Calculated properties

compound & space group & functional & result \\
\hline
ordered In₀.₄Ga₀.₆N & Imm2 & PBEsol & shear sound speed (polycrystalline) 3.472 km s⁻¹; Debye temperature from elastic wave velocities 491.8 K; directionally averaged hole effective mass (harmonic mean) 0.910 m_0 \\
Ag1 Ga2 P1 Se2 & I4̄m2 & evGW@r²SCAN & calculated band gap Eg 1.5 eV \\